First-principles data

r²SCAN gives trigonal Pt₂Y₃ (space group P-3m1) a bandgap calculated with spin–orbit coupling (SOC) of 0.00 eV. Measurements on Pt2Y3 (R-3) find a band gap of 0 eV (a metal, no gap).
r²SCAN gives K2RuO4 (space group Pnma) a shortest Ru–O distance of 1.76 Å and a shortest K–O distance of 2.59 Å.
r2SCAN+rVV10 predicts that C10H12N4O5S (space group P1) has an elastic stiffness C44 of 8.7 GPa, an elastic stiffness C55 of 11.2 GPa, an elastic stiffness C66 of 10.6 GPa, an elastic stiffness C14 of 1.2 GPa, an elastic stiffness C15 of -1.0 GPa and an elastic stiffness C16 of -4.6 GPa.
r²SCAN predicts that rhombohedral Al₃PtPd₃Ge (space group R3) has a CIELAB lightness of 79, a redness (a*) of 1, a yellowness (b*) of 6 and a chroma C* of 6.
r²SCAN gives tetragonal Co₂CaN₂ (space group I4/mcm) an atomic volume of 13.7 Å3/atom.
r2SCAN + SOC gives low-temperature monoclinic BiBaO₃ (space group P2₁/c) a valence-band spin splitting of 0.00 meV, a spin-splitting parameter α of the valence band of 0.00 eV Å, a conduction-band spin splitting of 0.00 meV and a k-linear conduction-band spin-splitting coefficient of 0.00 eV Å.
r²SCAN gives Y2Ru2Zn2C (space group C2/m) (remark: metallic, and in good metals electrons carry most of the heat) a bulk-to-shear modulus ratio of 2.27, a speed of sound (longitudinal) of 5.07 km s⁻¹, a shear wave velocity of 2.67 km s⁻¹, an average acoustic velocity of 2.99 km s⁻¹, a Debye characteristic temperature of 344 K and a lower limit of lattice thermal conductivity of 0.87 W/m·K.
r2SCAN+rVV10 gives tetragonal PdCs₂I₆ (space group I4/mmm) an effective mass of conduction electrons within the a–b plane of 0.97 m_e and an effective mass of electrons along the crystallographic c axis of 0.073 m_e.
HSE predicts that orthorhombic MgAgO₂ (space group Cmmm) has a theoretical band-gap energy of 0.42 eV.
r²SCAN gives orthorhombic KN₅ (space group Pnma) an energy above the convex hull of 125 meV/atom, an energy of cohesion of 4.14 eV per atom and a calculated density of 1.97 g/cm3. Experiment gives KN5 (phase not stated) a density of 2.002 g/cm³ (single crystal, 150 K, X-ray diffraction).
r²SCAN predicts that tetragonal Zn₂ScY (space group P4/mmm) has an Y 4d orbital occupancy per atom of 2.5, a centroid of the occupied Y 4d PDOS (EF = 0) of -1.75 eV, a Sc 3d orbital occupancy per atom of 2.1, a centroid of the occupied Sc 3d PDOS (EF = 0) of -1.55 eV, a Zn 3d orbital occupancy per atom of 9.9 and a centroid of the occupied Zn 3d PDOS (EF = 0) of -7.20 eV.
r²SCAN predicts that tetragonal Pt₂RhCo (space group P4mm) has a mean Bader basin volume V_Bader of Co of 9.9 Å^3, a mean Bader basin volume V_Bader of Rh of 14.3 Å^3 and a mean Bader basin volume V_Bader of Pt of 15.9 Å^3.